formula & space group & method & bulk modulus B$_{0}$ [GPa] \\
\hline
Na$_{2}$NiPbO$_{4}$ & P2/m & CHGNet 0.3.0 (machine-learned potential) & 79 \\
Ni5Cu7 & Cmmm & GGA-PBEsol & 194 \\
MgCrRh$_{4}$Ga$_{2}$ & P4/mmm & r²SCAN & 191 \\